First-principles data

compound, system, method, remark, total energy difference with respect to the Pca2_1 ferroelectric film [meV per formula unit]
Ba-doped polar orthorhombic HfO₂ (Pca2₁) with Ba on 3.12% of cation sites and charge-compensating vacancies on 1.56% of O sites, "on a (001) polar-phase template at +1% epitaxial strain, in its own energetically favored orientation, one Hf₃₁BaO₆₃ quasirandom configuration", r2SCAN+rVV10, not checked against measurements, -5.8
non-polar orthorhombic (Pbcn) HfO2 with Ti on 6.25% of the cation sites, "clamped to the polar phase's (001) plane at -2% biaxial strain, in its own lowest orientation, one quasi-random Hf30Ti2O64 cell", DFT (LDA), not checked against measurements, 65.6
Y-doped polar orthorhombic ZrO₂ (Pca2₁) with Y on 6.25% of cation sites and charge-compensating vacancies on 1.56% of O sites, "on a (001) polar-phase template at -2% epitaxial strain, in its own energetically favored orientation, one Zr₃₀Y₂O₆₃ quasirandom configuration", DFT-PBEsol, not checked against measurements, -23.6
"P42/nmc-phase ZrO₂ whose cation sites are 3.12% Ba and whose O sites are 1.56% vacant, the vacancies compensating the dopant", "on a (001) polar-phase template at -1% epitaxial strain, in its own energetically favored orientation, one Zr₃₁BaO₆₃ quasirandom configuration", HSE06 on r2SCAN+rVV10 geometries, the same calculation in r2SCAN+rVV10 missed its lab check, 31.7
"orthorhombic ZrO₂ (space group Pbca, antipolar)", "polar-phase (111) in-plane lattice, ε∥ = -1%, this phase in its lowest-energy epitaxial orientation", DFT (LDA), not checked against measurements, -15.9
"germanium-doped tetragonal-phase Hf₀.₅Zr₀.₅O₂ (P42/nmc), doping level 6.25% of cation sites", "on a (111) polar-phase template at +2% epitaxial strain, in its own energetically favored orientation, one Hf₁₅Zr₁₅Ge₂O₆₄ quasirandom configuration", DFT-PBEsol, "the same calculation in r2SCAN+rVV10 missed its lab check; the tetragonal cell is distorted, and is tetragonal only on average", -6.1
P21/c-HfO₂, "polar-phase (001) in-plane lattice, ε∥ = +1%, this phase in its lowest-energy epitaxial orientation", r2SCAN+rVV10, not checked against measurements, -42.3
non-polar orthorhombic (Pbcn) Hf0.5Zr0.5O2 with Ti on 6.25% of the cation sites, "clamped to the polar phase's (111) plane at +3% biaxial strain, in its own lowest orientation, one quasi-random Hf15Zr15Ti2O64 cell", r2SCAN+rVV10, not checked against measurements, 27.6
Sr-doped polar orthorhombic ZrO₂ (Pca2₁) with Sr on 3.12% of cation sites and charge-compensating vacancies on 1.56% of O sites, "on a (001) polar-phase template at -2% epitaxial strain, in its own energetically favored orientation, one Zr₃₁SrO₆₃ quasirandom configuration", DFT-PBEsol, not checked against measurements, -22.8
antipolar orthorhombic (Pbca) Hf0.5Zr0.5O2 with Ce on 6.25% of the cation sites, "clamped to the polar phase's (111) plane at -2% biaxial strain, in its own lowest orientation, one quasi-random Hf15Zr15Ce2O64 cell", DFT-r2SCAN, not checked against measurements, -10.5
Sr-doped monoclinic HfO₂ (P21/c) with Sr on 3.12% of cation sites and charge-compensating vacancies on 1.56% of O sites, "on a (001) polar-phase template at 0% epitaxial strain, in its own energetically favored orientation, one Hf₃₁SrO₆₃ quasirandom configuration", HSE06 on r2SCAN+rVV10 geometries, not checked against measurements, -44.9
"P42/nmc-phase Hf₀.₅Zr₀.₅O₂ whose cation sites are 6.25% Ga and whose O sites are 1.56% vacant, the vacancies compensating the dopant", "on a (001) polar-phase template at -2% epitaxial strain, in its own energetically favored orientation, one Hf₁₅Zr₁₅Ga₂O₆₃ quasirandom configuration", DFT (LDA), "the same calculation in r2SCAN+rVV10 missed its lab check; the tetragonal cell is distorted, and is tetragonal only on average", -8.0